Simulation summary

Compound	Symmetry	System	Functional	Remark	Result
NbAl3	I4/mmm	D022 structure, under a constant hydrostatic pressure of 8 GPa, in tension along [001], other stresses relaxed, stress and strain counted from the hydrostatic state	DFT-r2SCAN	past the first instability in r2SCAN	lateral strain ε_lat parallel to [100] at 20% axial extension -1.8 %; lateral strain ε_lat parallel to [100] at 22.5% axial extension -2.0 %; lateral strain ε_lat parallel to [100] at 25% axial extension -2.1 %; lateral strain ε_lat parallel to [100] at 27.5% axial extension -2.3 %; lateral strain ε_lat parallel to [100] at 30% axial extension -2.4 %; lateral strain ε_lat parallel to [100] at 32.5% axial extension -2.5 %
NbN	Fm-3m	under a constant hydrostatic tension of 2 GPa, in tension along [111], other stresses relaxed, stress and strain counted from the hydrostatic state	DFT-r2SCAN	in r2SCAN the structure is unstable, or nearly so, even before it's strained	lateral strain ε_lat normal to the plane containing the load axis and [1-10] at 30% longitudinal tensile strain -7.7 %; lateral strain ε_lat normal to the plane containing the load axis and [1-10] at 32.5% longitudinal tensile strain -8.0 %; lateral strain ε_lat normal to the plane containing the load axis and [1-10] at 35% longitudinal tensile strain -8.2 %; lateral strain ε_lat normal to the plane containing the load axis and [1-10] at 37.5% longitudinal tensile strain -8.3 %; lateral strain ε_lat normal to the plane containing the load axis and [1-10] at 40% longitudinal tensile strain -8.4 %; lateral strain ε_lat normal to the plane containing the load axis and [1-10] at 42.5% longitudinal tensile strain -8.4 %
GaAs	F-43m	ordered alloy formed by replacing 1 out of every 8 As atoms with Bi, neutral Ga8As7Bi cell of symmetry F-43m, in tension along [111], other stresses relaxed	DFT-r2SCAN	-	lateral strain ε_lat parallel to [1-10] at 15% axial extension -1.4 %; lateral strain ε_lat parallel to [1-10] at 16.2% axial extension -1.4 %; lateral strain ε_lat parallel to [1-10] at 17.5% axial extension -1.4 %
hexagonal InP	P63mc	wurtzite structure, in tension along [10-10], other stresses relaxed	DFT-r2SCAN	-	lateral strain ε_lat parallel to [-12-10] at 1% axial extension -0.4 %; lateral strain ε_lat parallel to [-12-10] at 2.5% axial extension -0.9 %; lateral strain ε_lat parallel to [-12-10] at 5% axial extension -1.6 %; lateral strain ε_lat parallel to [-12-10] at 7.5% axial extension -2.2 %; lateral strain ε_lat parallel to [-12-10] at 10% axial extension -2.8 %; lateral strain ε_lat parallel to [-12-10] at 12.5% axial extension -3.2 %
cubic Ru	Fm-3m	under a constant hydrostatic pressure of 8 GPa, in tension along [111], other stresses relaxed, stress and strain counted from the hydrostatic state	DFT-r2SCAN	past the first instability in r2SCAN	lateral strain ε_lat parallel to [1-10] at 5% axial extension -0.8 %; lateral strain ε_lat parallel to [1-10] at 7.5% axial extension -1.2 %; lateral strain ε_lat parallel to [1-10] at 10% axial extension -1.5 %; lateral strain ε_lat parallel to [1-10] at 12.5% axial extension -1.8 %; lateral strain ε_lat parallel to [1-10] at 15% axial extension -2.1 %; lateral strain ε_lat parallel to [1-10] at 17.5% axial extension -2.5 %
FeAl	Pm-3m	in tension along [110], other stresses relaxed	DFT-r2SCAN	a lower, probably false magnetic state was set aside; run without spin, though a magnetic state lies lower at the highest stress	lateral strain ε_lat normal to the plane containing the load axis and [001] at 1% longitudinal tensile strain 0.0 %; lateral strain ε_lat normal to the plane containing the load axis and [001] at 2.5% longitudinal tensile strain 0.1 %; lateral strain ε_lat normal to the plane containing the load axis and [001] at 5% longitudinal tensile strain 0.2 %
Cu	Fm-3m	ordered alloy formed by replacing 1 out of every 16 Cu atoms with Zn, neutral Cu15Zn cell of symmetry Im-3m, in tension along [110], other stresses relaxed	DFT-r2SCAN	-	lateral strain ε_lat parallel to [001] at 1% axial extension -0.8 %; lateral strain ε_lat parallel to [001] at 2.5% axial extension -2.1 %; lateral strain ε_lat parallel to [001] at 5% axial extension -4.5 %; lateral strain ε_lat parallel to [001] at 6.2% axial extension -5.7 %; lateral strain ε_lat parallel to [001] at 7.5% axial extension -7.1 %; lateral strain ε_lat parallel to [001] at 8.1% axial extension -7.8 %
W	Im-3m	ordered alloy formed by replacing 1 out of every 16 W atoms with Ru, neutral W15Ru cell of symmetry Pm-3m, in tension along [100], other stresses relaxed	DFT-r2SCAN	-	lateral strain ε_lat parallel to [010] at 1% axial extension -0.3 %; lateral strain ε_lat parallel to [010] at 2.5% axial extension -0.7 %; lateral strain ε_lat parallel to [010] at 5% axial extension -1.4 %; lateral strain ε_lat parallel to [010] at 7.5% axial extension -2.1 %; lateral strain ε_lat parallel to [010] at 10% axial extension -2.9 %; lateral strain ε_lat parallel to [010] at 12.5% axial extension -3.7 %
hexagonal WC	P-6m2	WC-type structure, under a constant hydrostatic tension of 2 GPa, in tension along [0001], other stresses relaxed, stress and strain counted from the hydrostatic state	DFT-r2SCAN	past the first instability in r2SCAN	lateral strain ε_lat parallel to [2-1-10] at 12.5% axial extension -1.8 %; lateral strain ε_lat parallel to [2-1-10] at 15% axial extension -2.0 %; lateral strain ε_lat parallel to [2-1-10] at 17.5% axial extension -2.3 %; lateral strain ε_lat parallel to [2-1-10] at 20% axial extension -2.6 %; lateral strain ε_lat parallel to [2-1-10] at 22.5% axial extension -3.0 %; lateral strain ε_lat parallel to [2-1-10] at 25% axial extension -3.4 %
cubic BAs	F-43m	in compression along [100], other stresses relaxed	DFT-r2SCAN	-	transverse strain along [010] at 0.8% compressive strain 0.2 %; transverse strain along [010] at 2% compressive strain 0.4 %; transverse strain along [010] at 4% compressive strain 0.9 %; transverse strain along [010] at 6% compressive strain 1.4 %; transverse strain along [010] at 8% compressive strain 2.0 %; transverse strain along [010] at 10% compressive strain 2.6 %